DFT results

LDA+SOC predicts that a 2D slab of PdTe<sub>2</sub> (+2% in-plane biaxial strain) has a valence band maximum below the vacuum level of 5.4 eV.
PBE predicts that cubic In<sub>3</sub>Ga in Fm-3m, cubic has a volume of 26 Å^3/atom.
PET-OMat-S (machine-learned potential) predicts that cubic RuGe in Pm-3m, cubic ([001] axis strained uniaxially by +2.4%) has a strain-induced change in total energy of 7.679 meV per atom and a uniaxial stress (+ tensile, − compressive) of 7.134 GPa.
PBE predicts that orthorhombic Pt<sub>3</sub>PdSi<sub>4</sub> in Pmc2<sub>1</sub>, orthorhombic ([100] axis strained uniaxially by -0.5%) has an average DOS within approximately ±0.4 eV of the Fermi level of 0.252 states/eV per atom.